- amorphous InGaZnO4, H atom (neighbours Ga at 1.60 Å (which has 3 O); nearest O at 2.62 and 2.77 Å) at an O vacancy holding one H (charge 0; as H on metal; the missing O was bonded to 1 In, 1 Ga and 1 Zn; nearest metals Ga at 1.8 Å, In at 2.0 Å, Zn at 2.5 Å, Zn at 2.8 Å and Ga at 3.6 Å): HSE06 on r²SCAN geometries (remark: a learned potential made the glass; it may ionize in a larger cell; this form is never the stable one in HSE06) net s spin on the atom (in its PAW sphere) 0.025 electrons